DFT results

Cu1 Ga4 Ir3 Y2 (space group No. 115), 193Ir Mössbauer effect by r²SCAN → mean isomer shift δ with respect to metallic iridium 0.86 mm/s
Ba1 Ca1 Cu1 Ge3 (space group No. 69) by r²SCAN → electronic density of states at the Fermi level N(E$_{F}$) 0.15 per eV per atom
Cs2SrPuO6 (space group Fm-3m) by r²SCAN shifted to the HSE06 gap+SOC → α$_{dir}$(589 nm) 0.00 per μm, ideal solar cell efficiency for a 0.5 μm thick absorber with direct absorption only 17.5 %
Ga3 In1 La4 (space group No. 166) by r²SCAN → unscreened free-electron (Drude) plasma energy 3.48 eV, ħω of the lowest plasmon 12.25 eV, plasmonic quality factor −ε$_{1}$/ε$_{2}$ at 633 nm 0.09, solar absorptance of an opaque sample 38 %, luminous transmittance of a 10 nm thick film 18 %, spectral width of the hyperbolic regime 0.00 eV
NbFeIrGa (space group F-43m) by r²SCAN → Ga 4s orbital occupancy per atom 1.1, occupied Ga 4s band center relative to the Fermi level -7.95 eV, Ga 4p orbital occupancy per atom 2.5, occupied Ga 4p band center relative to the Fermi level -4.04 eV
C2H2BrN3 (space group Pbca) by r²SCAN+SOC → spin-orbit-induced spin splitting in the valence band 0.00 meV, valence-band linear Rashba/Dresselhaus spin-splitting coefficient 0.00 eV Å, SOC-induced conduction-band spin splitting 0.00 meV, CB spin-splitting coefficient α 0.00 eV Å
Na6HgCl8 (space group Fm-3m) by r²SCAN → modulus of elasticity in shear 13.4 GPa, E 33.6 GPa, negative ratio of transverse to axial strain 0.25, ρ 2.92 g/cm^3, K 22.8 GPa, universal anisotropic index 0.19
S6 Y3 Zr1 (space group No. 148) by r²SCAN → NN Zr–S separation 2.58 angstrom, NN Y–S separation 2.69 angstrom